First-principles data

DFT (r2SCAN) predicts that a neutral O vacancy in Ho2PdO4 (Cmce) (O-rich) has a formation energy E_f of 2.94 eV. DFT (r2SCAN) predicts that the neutral V_O defect in LaAlTeO₆ (P3̄1c, trigonal) (O-rich conditions) has a formation energy E_f of 3.39 eV. DFT (r2SCAN) gives the neutral V_O defect in Lu₂ZrO₅ (Cmcm, orthorhombic) (O-rich conditions) a formation energy E_f of 6.78 eV. DFT (r2SCAN) predicts that the neutral V_O defect in mullite-type Bi₂Al₄O₉ (O-rich conditions) has a formation energy E_f of 5.02 eV. DFT (r2SCAN) predicts that the neutral V_Zn defect in anti-bixbyite Zn₃N₂ (Zn-rich conditions) has a formation energy E_f of 2.27 eV. DFT (r2SCAN) predicts that a neutral O vacancy in ZnRu2O6 (P321) (O-rich) has a formation energy E_f of 2.72 eV. DFT (r2SCAN) predicts that the neutral V_Ga defect in SrGaP (Pnma, orthorhombic) (Ga-rich conditions) has a formation energy E_f of -0.63 eV. DFT (r2SCAN) gives a neutral N vacancy in Sc3CdN (Pm-3m) (N-rich) a formation energy E_f of 4.97 eV.